{"compound": "oxygen vacancy in amorphous In–Ga–Zn–O (In:Ga:Zn = 4:1:1)", "system": "simulation cell of 174 atoms, sample ID 7, Fermi level at the conduction band bottom, energies vs. ½O2", "method": "HSE06 (relaxed in HSE06)", "remark": "a learned potential made the glass; not checked against measurements", "formation energy at the most stable site (charge +2) [eV]": 1.81}
{"compound": "pseudomorphic Ti on W(100)", "method": "rev-vdW-DF2", "remark": "the same calculation in r2SCAN+rVV10 missed its lab check on wetting", "energy per atom to add monolayer 1 from the unstrained bulk metal (negative if it wets) [eV]": -1.54, "energy per atom to add monolayer 2 from the unstrained bulk metal [eV]": -0.02, "energy per atom to add monolayer 3 from the unstrained bulk metal [eV]": 0.14, "change in surface energy from the first monolayer, against the bulk metal [J/m²]": -2.45, "binding energy per atom of the first monolayer against free atoms (positive if bound) [eV]": 6.92, "energy per atom to bury the first monolayer under the substrate's top layer [eV]": 1.42}